Computed values

trigonal EuCdZnP₂ (P3m1, No. 156), under biaxial strain of -1.5% in the (112̄0) plane
functional: DFT-PBEsol
net magnetic moment μ: 1.40 μB per atom

trigonal PbIrPAs (P3m1, No. 156), under biaxial strain of -2% in the (0001) plane
functional: DFT (r2SCAN)
D(E) averaged from about 0.2 eV below to about 0.2 eV above EF: 0.419 states/eV per atom
mean carrier speed at the Fermi energy: 6.768 10⁵ m/s
energy difference ΔE with respect to the unstrained lattice: 11.14 meV/atom
direction-averaged in-plane stress σip (positive for tension): -3.443 GPa

SnSSe, isolated sheet
functional: hybrid DFT (HSE06)
remark: doubtful
EA: 5.10 eV

Y2ScAlO6 (I4/m), at 4 GPa
functional: DFT-PBE
remark: doubtful
hole conductivity effective mass (directional harmonic mean): 1.064 mₑ